- BaSrTiRuO6 (F-43m): HSE06 DOS within ~0.4 eV of EF 0.174 states/eV per atom, spin polarization near the Fermi level -100 %, largest atomic spin magnetic moment 1.299 Bohr magnetons
- Ru2PdNiGe4 (Pm): HSE06 calculated band gap 0.00 eV
- InGaS2Se (Cmc21), 2D form, 3-layer-thick film: SCAN+rVV10 (remark: doubtful: the cell may not be fully relaxed) ionisation energy 6.68 eV
- Ta4MoCr(110) surface (P4/mmm), slab thickness = 8.9 Å: r²SCAN+rVV10 work function Φ 4.82 eV
- Co3PtNi2, thin (001)-oriented layer, roughly 10 Å in thickness, outermost Co sites occupied by Fe: GGA-PBEsol DOS within ~0.2 eV of EF 1.029 states/eV per atom, largest atomic spin magnetic moment 3.034 Bohr magnetons
- Ge7Si9 (Cm), neutral V_Si (site 7 of 9), supercell of 48 atoms, under germanium-rich conditions: optB86b-vdW (remark: doubtful: it includes the strain energy of another functional's geometry) ΔEf 3.17 eV
- L12 TiPt3, Fe_Pt, 1 in every 24 substituted: PET-OMat-S (machine-learned potential) substitution energy 0.58 eV
- Sc10Sb3Te3 (P-62m), Cl_Te, 1 in every 6 substituted: r²SCAN lattice parameter a 8.488 Å, length of lattice vector c 5.809 Å, average distance from the dopant site to its 11 nearest neighbors 3.184 Å, volumetric strain based on volume per atom -0.466 %